Computed values

Compound, Symmetry, Theory, Eu magnetic moment [μB], Rh magnetic moment [μB]
orthorhombic EuRhIn, "Pnma, no. 62", DFT (r2SCAN), 6.76, -0.12